{"compound": "hydroxylated monoclinic HfO2(-111), with 2.3 terminal OH and 2.3 bridging OH per nm²", "system": "reaction [C4H9S]* + HfCl4 → Cl* + [C4H9S]HfCl3* at a full inhibitor layer of butanethiol (bound by BuSH + OH* → C4H9S* + H2O; 3.8 per nm²), 1.31 nm² cell", "method": "r²SCAN+rVV10", "remark": "not checked against measurements; in the adsorbed product the ligand only bridges to the surface", "E(adsorbed products) − E(separated reactants) [eV]": -1.74}